First-principles data

crystal, system, method, remark, result
GaN (0001) slab carrying 0.75 Cl per top Ga, "ligand transfer Cl* + HCOOH → HCOO* + HCl, which hands HCOO to a top Ga atom (originally bonded to 3 N and 2 Cl), 1.05 nm² cell", HSE06-D3(BJ)//r2SCAN+rVV10, r2SCAN+rVV10 missed its lab check on barriers; a higher saddle may lie on the way; other bonds change too; the polar slab has an unscreened field, "activation energy of the reverse reaction, measured from the adsorbed products 0.06 eV"
rutile-phase TiO2(110) without adsorbates, "reaction H2 → H* + H* (dissociative adsorption), 1.15 nm² cell", rev-vdW-DF2//r2SCAN+rVV10, r2SCAN+rVV10 missed its lab check on barriers; a product with both H on O may be much lower; sensitive to the slab's thickness, reverse barrier 0.24 eV
a regular Si-O bond near the interface of SiO2 on Si(001), "0.7 Å into the amorphous SiO2 from interface 1, total charge 0, reaction: among the atoms of Si-O + HF, a step that breaks F-H and forms Si-F and O-H", RPBE, one path at one site in one model; a more direct path may be much lower; not checked against measurements, reverse barrier 0.45 eV
Si(111) terminated with one Br per outermost Si atom, "etch step (*Si)3SiBr + Cl(g) → Si-Cl-Si, with the radical bridging the two atoms whose bond has parted (Cl• breaking the Si-Si back bond), 1.15 nm² cell", rev-vdW-DF2//r2SCAN+rVV10, r2SCAN+rVV10 missed its lab check on barriers; a higher saddle may lie on the way; a lower path may exist; any barrier to the etchant's arrival is left out; semilocal DFT tends to lower or remove radicals' barriers; the saddle covers only a later part of the step; the saddle covers only part of the step, reverse activation energy from an intermediate 0.03 eV
silicon dangling bond back-bonded to three oxygen atoms near the interface of SiO2 with Si0.75Ge0.25(110) coherently strained to Si, "4.3 Å into the amorphous SiO2 from interface 2, total charge 0, reaction: Si-H + NH3 → Si-NH2 + H2", HSE06 hybrid DFT, "one path at one site in one model; an end point may not be fully relaxed; may include a change elsewhere in the stack; more than one step, with one saddle converged; the path dips below its end; not checked against measurements", reverse barrier 1.55 eV
"Si0.5Ge0.5(100)-(2×1), with one H on each dimer atom", "etch step (*Si)GeH3 + *Ge-H → *Si + *Ge + GeH4(g) (GeH4 leaving, with a neighbour's H; once the site has reacted with 2 H2), at the Ge that starts bonded to H at 1.53, H at 1.53, H at 1.54 and Si at 2.40 Å, whose 2.40 Å bond breaks, 1.22 nm² cell", RPBE//r2SCAN+rVV10, r2SCAN+rVV10 missed its lab check on barriers; may include the relief of strain in an etched pit; one random arrangement of the alloy, activation energy of the reverse reaction starting from the adsorbed products 0.87 eV
"hydroxylated monoclinic HfO2(-111), with 2.3 terminal OH, 2.3 bridging OH and 2.3 H2O per nm²", "reaction O-H* + SiH3(NiPr2) → O-SiH3* + HNiPr2 (first ligand exchange), 1.31 nm² cell", ωB97M-V//r2SCAN+rVV10, r2SCAN+rVV10 missed its lab check on barriers; a higher saddle may lie on the way; the by-product is still bonded, reverse reaction barrier relative to the adsorbed product state 0.87 eV
hydroxylated wurtzite ZnO(0001) with 5.6×10¹⁴ cm⁻² bridging OH groups, "reaction O-ZnEt* + H2O2 → O-Zn(OEt)* + H2O (oxidant's insertion; following O-H* + ZnEt2 → O-ZnEt* + C2H6; the grafted Zn is bonded to one O and one OH of the surface), 1.08 nm² cell", RPBE//r2SCAN+rVV10, not checked against measurements; a higher saddle may lie on the way; other bonds change too; the polar slab has an unscreened field; the saddle covers only a later part of the step; the saddle covers only part of the step, reverse reaction barrier relative to the adsorbed product state 2.97 eV
silicon dangling bond with C_2O back-bonds near the interface of a SiO2 layer on 3C-SiC(001), "0.8 Å into the 3C-SiC from interface 1, total charge 0, reaction: Si• + H2O → Si-OH + H", r2SCAN+rVV10, "one path at one site in one model; the bonds that change differ from those named; a higher saddle may be missing; more than one step, with one saddle converged; the products have a lower arrangement; not checked against measurements", reverse barrier 0.64 eV
"threefold-coordinated C atom with one dangling bond and three Si neighbours, near the interface between Al2O3 and 4H-SiC(0001)", "0.9 Å into the 4H-SiC from interface 2, the C face, (000-1), of 4H-SiC against Al2O3, total charge +1, reaction: C-H → bare C + H in a nearby bond", HSE06 hybrid DFT, one path at one site in one model; the bonds that change differ from those named; this method missed its lab check, reverse barrier 2.60 eV
"bare α-quartz SiO2(0001), closed by siloxane bridges", "reaction ZrCl4 → ZrCl3* + Cl* (dissociative adsorption), 1.44 nm² cell", HSE06-D3(BJ)//r2SCAN+rVV10, r2SCAN+rVV10 missed its lab check on barriers; another bond may react more easily; may be largely strain, reverse barrier 0.02 eV
"AlN(10-10), with one F on each top Al and one H on each top N", "etch step *Al + *NH2 + HCl(g) → *Al-Cl + NH3(g) (HCl turning NH2 into NH3; once the site has reacted with 1 HCl), 0.93 nm² cell", rev-vdW-DF2//r2SCAN+rVV10, not checked against measurements; a higher saddle may lie on the way; includes the relief of any strain from the step before; the saddle covers only a later part of the step; the saddle covers only part of the step, reverse activation energy from an intermediate 3.19 eV
β-Si3N4(0001) slab capped with 6.0 NH2/nm² and 6.0 NH/nm², "etch step (*N)2(*NH)Zr(NH2) + HF(g) + H2O(g) → (*N)2(*NH)ZrF + H2O(g) + NH3(g) (HF replacing NH2, with H2O as the proton's relay; Zr in place of the reacting Si atom; the site also has a dative bond to *NH), 1.50 nm² cell", HSE06-D3(BJ)//r2SCAN+rVV10 with a ωB97M-V cluster correction, r2SCAN+rVV10 missed its lab check on barriers; a barrierless path may exist; a higher saddle may lie on the way; the saddle covers only a later part of the step; the saddle covers only part of the step; the saddle may be that of another motion, activation energy of the reverse reaction starting from the adsorbed products 0.17 eV
otherwise hydrogen-terminated Ge(001) 2x1 surface, "reaction BCl2* + H* → BCl* + HCl(g) (elimination from an adsorbed fragment; the group's Cl leaves with the other site's H, and its B atom bonds to that site) at the two atoms of one dimer (Ge-BCl2 and Ge-H), 2.56 nm² cell", HSE06-D3(BJ)//r2SCAN+rVV10, not checked against measurements; other bonds change too, reverse reaction barrier relative to the adsorbed product state 0.44 eV
•Si(N)_3 defect near the SiO2/Si3N4 interface, "2.0 Å into the amorphous Si3N4 from interface 1, total charge +1, reaction: Si-H → bare Si + H on a nearby anion", HSE06 hybrid DFT, one path at one site in one model; may include a change elsewhere in the stack; not checked against measurements, reverse barrier 0.73 eV
bare GaAs(110) slab, "etch step *GaCl + Cl2(g) → *GaCl-Cl + Cl (on 1 As), where Cl is shared with Ga (Cl2 splitting its Cl-Cl bond; once the site has reacted with 1 Cl2), 1.35 nm² cell", r2SCAN+rVV10, not checked against measurements; a barrierless path may exist; a higher saddle may lie on the way; a lower path may exist; the molecule first splits at other atoms; the saddle covers only a later part of the step; the saddle covers only part of the step, reverse barrier 0.25 eV
bare MgO(100), "ligand transfer O* + SOF2 → O-SOF* + F*, which hands F to a top Mg atom (originally bonded to 5 O), 1.41 nm² cell", HSE06-D3(BJ)//r2SCAN+rVV10, not checked against measurements; its electronic state is in doubt; other bonds change too; the saddle may be that of another motion, reverse barrier 0.78 eV
Ta(110) with a terrace Cl coverage of 0.8 nm⁻², "etch step *TaCl + *Cl → TaCl2(g) (the Ta is an adatom, and takes Cl from the terrace), 1.23 nm² cell", rev-vdW-DF2//r2SCAN+rVV10, not checked against measurements; a higher saddle may lie on the way; the product is barely a minimum, "activation energy of the reverse reaction, measured from the adsorbed products 0.02 eV"
O-vacancy defect near the interface between Al2SiO5 and GaN(0001), "0.8 Å into the amorphous Al2SiO5 from interface 1, the Ga face, (0001), of GaN against Al2SiO5, total charge 0, reaction: the O vacancy + H2 → 2 H on its cations", HSE06 hybrid DFT, one path at one site in one model; not checked against measurements, reverse barrier 1.23 eV
clean Pt(111), "reaction MoOCl4 → MoOCl3* + Cl* (dissociative adsorption), 1.07 nm² cell", rev-vdW-DF2//r2SCAN+rVV10, r2SCAN+rVV10 missed its lab check on barriers; a barrierless path may exist; a higher saddle may lie on the way; its electronic state is in doubt; the path was followed in a higher electronic state; the saddle covers only a later part of the step; the saddle covers only part of the step, reverse barrier 0.20 eV
bare bixbyite In2O3(111) surface, "ligand transfer O* + COF2 → O-COF* + F*, which hands F to a top In atom (originally bonded to 5 O), 1.78 nm² cell", ωB97M-V//r2SCAN+rVV10, not checked against measurements; a barrierless path may exist; a higher saddle may lie on the way; the saddle covers only a later part of the step; the saddle covers only part of the step, reverse barrier 0.04 eV
"dangling bond on a Ga atom back-bonded to two Sb and one O, near the interface between Al2O3 and GaSb(001) terminated by Ga", "0.2 Å into the GaSb from interface 1, the upper cation-terminated (001) face of GaSb against Al2O3, total charge 0, reaction: Ga• + HF → Ga-F + H", HSE06 hybrid DFT, "one path at one site in one model; the released atom ends up bonded, not free; an end point may not be fully relaxed; the climb out of an intermediate well exceeds this barrier; more than one step, with one saddle converged; the products have a lower arrangement; not checked against measurements", reverse barrier 0.89 eV
ZnF2(110) with one added ZnF2 unit, "ligand transfer F* + Sn(acac)2 → acac* + SnF(acac), which hands acac to the added Zn atom (originally bonded to 5 F), 1.65 nm² cell", r2SCAN+rVV10, this method missed its lab check on barriers; a higher saddle may lie on the way; a lower path may exist; the saddle covers only a later part of the step; the saddle covers only part of the step, reverse activation energy from an intermediate 0.44 eV
"regular Si–O bond, near-interface, SiO2 on Al0.25Ga0.75N polar faces", "1.6 Å into the amorphous SiO2 from interface 1, the metal face, (0001), of Al0.25Ga0.75N against SiO2, total charge 0, reaction: Si-O + H2O → Si-OH + H-O", HISS, one path at one site in one model; may include a change elsewhere in the stack; not checked against measurements, reverse barrier 3.13 eV